DFT results

VW₃S₄Te₄ in P3m1, Se_Te center (site 2 of 4), on 1 of 16 sublattice sites by r2SCAN+rVV10 => substitution energy -1.01 eV